Calculated properties

Calculations on boundary diffusion of Mo in fcc Rh along the Σ11 (113)[1-10] symmetric tilt boundary with DFT (PBEsol) (remark: the same calculation in r2SCAN missed its lab check) yield an energy of the substitutional Mo above the most stable state of Mo there of 0.00 eV and an energy of the pair of substitutional Mo and a vacancy on Rh sites above the most stable state of Mo there of 1.68 eV.